Calculations on an O atom (bonded to 3 In and 1 Zn at 1.91 to 2.29 Å) in InGaZnO₄ (amorphous) (defect-free, quenched sample 6) with r2SCAN meta-GGA (remark: such values missed their lab check; a learned potential made the glass) yield a quadrupole coupling C_Q of ¹⁷O of -1.97 MHz and a field-gradient asymmetry η of 0.28.